Calculated properties

[r²SCAN] monoclinic Sr2CuAu6Sn in C2/m: nearest neighbours (Cu–Au) = 2.57 Å, nearest neighbours (Au–Sn) = 2.74 Å, nearest neighbours (Sr–Au) = 3.24 Å
[r²SCAN] LaAu2Al in Pnma: electrons per atom (filled shells, La 5d) = 2.2, band centre from the Fermi level (filled shells, La 5d) = -2.67 eV, electrons per atom (filled shells, La 4f) = 0.2, band centre from the Fermi level (filled shells, La 4f) = -2.33 eV, electrons per atom (filled shells, Au 5d) = 9.6, band centre from the Fermi level (filled shells, Au 5d) = -5.06 eV
[r²SCAN] MgAl2(PO4)3 in Cc: magnetic moment = 0.1 μB/atom
[r²SCAN] cubic La4Pd12Al in Im-3m: states at the Fermi level = 0.22 per eV per atom
[r²SCAN] V2AuGa in P4/nmm: absorption of a small sphere in water (400 to 700 nm) = 9.3 μm²/μm³, absorption of a small sphere in water (700 to 1350 nm) = 3.5 μm²/μm³
[r²SCAN] Ba5Ga5Si in P-6m2: interband ε2 (3 eV) = 16, interband ε2 (5 eV) = 4.1
[HSE06] orthorhombic C8H16CuIN2 in C222_1: calculated band gap = 4.3 eV
[r2SCAN shifted to the HSE06 gap] orthorhombic TlBeScS3 in Cmcm: refractive index at 589 nm (along a) = 2.71, refractive index at 589 nm (along b) = 2.64, refractive index at 589 nm (along c) = 2.63
[r²SCAN] hexagonal BaMg2Pd3 in P6/mmm: states at the Fermi level = 0.33 per eV per atom
[r²SCAN] orthorhombic Mg2BN2Cl in Pbca: gap slope with pressure = 61.6 meV/GPa, calculated gap slope with log volume = -4.65 eV, calculated least direct gap slope with log volume = -4.69 eV, hydrostatic bulk modulus = 75.5 GPa
[HSE06] RbAg3SeS in C2/m: calculated least direct gap = 0.92 eV, calculated band gap with spin-orbit coupling = 0.91 eV
[r²SCAN] cubic BaBiO3 in Fm-3m: bulk modulus = 121 GPa [measured: BaBiO3 (C2/m): bulk modulus = 157 GPa (high-pressure X-ray diffraction)]
[r²SCAN] rhombohedral Ta3V3Pt2 in R32: field gradient Vzz (Ta) = 12.9 ×10²¹ V/m², field gradient's asymmetry (Ta) = 0.02, quadrupole coupling size (Ta) = 986 MHz, highest NQR line (Ta) = 211 MHz, field gradient Vzz (V) = 1.31 ×10²¹ V/m², field gradient's asymmetry (V) = 0.38
[r2SCAN+rVV10] hexagonal CePuH2I4 in P-6m2: magnetic moment = 0.0 μB/atom
[r2SCAN+rVV10] monoclinic C6H5N3OS in P2_1: mean Bader charge (C) = 0.61 e, mean Bader charge (H) = 0.12 e, mean Bader charge (O) = -1.20 e, mean Bader charge (N) = -1.31 e, mean Bader charge (S) = 0.87 e
[r²SCAN] orthorhombic La3Ir2Pd2Si4 in Immm: mean interband ε2 from 800 to 2500 nm = 27